Simulation summary

ordered InP$_{0.2}$As$_{0.4}$Sb$_{0.4}$ in C2/m | r²SCAN | energy of formation -0.09 eV per atom
AlTaTiW in P4mm | GGA-PBEsol | density of states within about 0.2 eV of the Fermi level 0.573 states/eV per atom | mean Fermi velocity 2.859 10⁵ m/s | shear modulus (Hill average) 80.41 GPa | Young's modulus (Hill average) 209.4 GPa | elastic constant C11 274.4 GPa | elastic constant C12 147.6 GPa
Ta2TiC3 in I4/mmm | vdW-DF2 | energy of formation -0.74 eV per atom
GaRh$_2$Ti in I4/mmm | r²SCAN | density of states within about 0.2 eV of the Fermi level 0.289 states/eV per atom | mean Fermi velocity 6.033 10⁵ m/s | Drude plasma energy (along c) 7.564 eV | resistivity times mean free path, ρλ (mean over directions) 15.42 10⁻¹⁶ Ω m² | resistivity times mean free path, ρλ (along c) 5.534 10⁻¹⁶ Ω m²
ordered K$_{0.5}$Rb$_{1.5}$PdH$_2$ in Amm2 | rev-vdW-DF2 | mean electron mass 0.32 electron masses
AlGaNP in P3m1 | r²SCAN (remark: without LO-TO splitting) | top optical phonon 678 cm⁻¹
AgAl$_2$Cu in Pmm2 | r²SCAN | density 6.361 g/cm³ | mean distance to the nearest neighbour 2.679 Å | lattice constant a 2.799 Å | lattice constant b 4.469 Å | lattice constant c 4.703 Å | mean distance from the Al site to its 12 nearest neighbours 2.753 Å
Nb2CSb MAX phase in P63/mmc | optB88-vdW | lowest optical phonon at the zone centre (negative if imaginary) 90.58 cm⁻¹
CMoTi$_2$ in C2/m, at the lattice parameters of Ti$_2$NbC | r²SCAN | density of states within about 0.2 eV of the Fermi level 0.991 states/eV per atom | mean Fermi velocity 2.775 10⁵ m/s | Drude plasma energy (mean over directions) 4.251 eV | resistivity times mean free path, ρλ (mean over directions) 8.288 10⁻¹⁶ Ω m²
Cu$_2$In$_2$SSe$_4$Zn in Cm | r²SCAN | mean distance from S to its 4 nearest neighbours 2.349 Å | mean distance from Se to its 4 nearest neighbours 2.522 Å
AgBaNaSe$_4$Sn in I$\bar{4}$ | TM | hole mass (harmonic mean over directions) 0.899 m_e
Al$_2$N$_2$TaTi$_3$ in P3m1 | HISS+SOC | density of states within about 0.2 eV of the Fermi level 0.297 states/eV per atom
AgAuCs$_2$Te$_2$ in P$\bar{6}$m2, uniaxially strained by -1% along [0001] | r²SCAN (remark: without LO-TO splitting) | top optical phonon 134 cm⁻¹
BaO$_6$PdSrZr in F$\bar{4}$3m | r²SCAN | energy of formation -2.61 eV per atom
MgSeTe$_2$Zn$_2$ in I$\bar{4}$m2 | PET-OMAD-S (machine-learned potential) | highest zone-centre vibration of the computed cell 291.9 cm⁻¹
Mg$_2$O$_5$SScW in P1 | PET-OMAD-S (machine-learned potential) | shear modulus (Hill average) 53.52 GPa | Young's modulus (Hill average) 142.6 GPa | highest zone-centre vibration of the computed cell 702.3 cm⁻¹ | energy of mixing from Mg2ScWO6 and Mg2ScWS6 in the R3 structure 65.08 meV/atom | Poisson's ratio (Hill average) 0.332 | longitudinal speed of sound in a polycrystal 6.347 km/s
CuLiNaPS$_4$ in I$\bar{4}$, (001) plane strained biaxially by +0.8% | HISS | calculated smallest direct gap 3.730 eV
zincblende MgSe, (001) plane strained biaxially by +1.6% | GLLB-SC | calculated smallest direct gap 4.874 eV [expt.: unstrained MgSe (zincblende, F-43m): band gap 4.0 eV]
Al$_2$MgS$_4$ in R$\bar{3}$m | rVV10 | lowest optical phonon at the zone centre (negative if imaginary) 58.53 cm⁻¹
Al$_2$C$_4$Ti$_3$V$_3$ in P$\bar{3}$m1 | r²SCAN | calculated band gap 0.00 eV
AgNi$_2$PdSn$_2$ in Cmmm | HSE03 | volume 17.9 Å³ per atom
Al$_3$AuLa$_3$Si$_2$ in P$\bar{6}$2m | PET-OMat-S (machine-learned potential) | energy of formation -0.64 eV per atom
WAlO4 in Cmmm | HISS | calculated band gap 0.00 eV
Hf$_3$O$_8$Sn in I$\bar{4}$2m, (001) plane strained biaxially by +1.2% | DD-RSH-CAM | calculated band gap 6.54 eV
BPtRh$_2$Y in P4/mmm | GGA-PBEsol | energy of formation -0.85 eV per atom
In5P3As2 in Imm2 | GFN1-xTB (tight binding) | shear modulus (Hill average) 20.68 GPa | Young's modulus (Hill average) 55.78 GPa | Poisson's ratio (Hill average) 0.348 | Vickers hardness (empirical estimate) 3.123 GPa | longitudinal speed of sound in a polycrystal 4.215 km/s | transverse speed of sound in a polycrystal 2.033 km/s
Mg$_2$OS$_3$ in P2$_1$ | r²SCAN | volume 16.4 Å³ per atom
ordered Al$_{0.25}$In$_{0.75}$N in P$\bar{4}$3m, at the lattice parameters of ScIn$_3$N$_4$ | GGA-PBEsol | lowest optical phonon at the zone centre (negative if imaginary) 119.6 cm⁻¹
AgCu2Pt in I-4m2 | OFR2 | density of states within about 0.2 eV of the Fermi level 0.344 states/eV per atom
cubic Cu$_3$N, uniaxially strained by -1.5% along [111] | r²SCAN+rVV10 | energy relative to the unstrained cell 0.523 meV/atom | uniaxial stress, positive in tension -0.819 GPa
CoPtRuTa in P2/m | r²SCAN | volume 13.9 Å³ per atom
kappa-AlCCo$_3$ | HSE06 (remark: doubtful: the cells may be in different spin or electronic states, so their differences needn't come from the stated change; without LO-TO splitting) | top optical phonon 641 cm⁻¹